Calculated properties

Na3TmBi2Se6 [C2/m] | r2SCAN+rVV10 | n-type DOS effective mass 1.2 mₑ | effective conduction band density of states (300 K) 3.1e+19 cm⁻³ | ΔE to next CB 0.73 eV | effective mass (holes) 0.55 mₑ | valence-band density-of-states effective mass 0.96 mₑ | 300 K effective density of valence-band states N_V 2.4e+19 cm⁻³
Ca2Mg2CuP3 [P63/mmc] | r²SCAN | energy above hull (E_hull) 15 meV per atom | cohesive energy 3.78 eV atom⁻¹ | mass density 2.93 g/cc